Crystal  Space group  Theory  Remark  Alloy formation enthalpy from the Imm2 parent compounds Cd3Mg2S4Se and Hg3Mg2S4Se [meV atom⁻¹]
orthorhombic ordered Cd0.4Hg0.2Mg0.4S0.8Se0.2  Imm2, #44  DFT (LDA)  doubtful: it includes the strain energy of another functional's geometry  3.356
orthorhombic ordered Cd0.2Hg0.4Mg0.4S0.8Se0.2  Imm2, #44  DFT-PBEsol  doubtful: the cell and its end members may not have kept one structure  5.253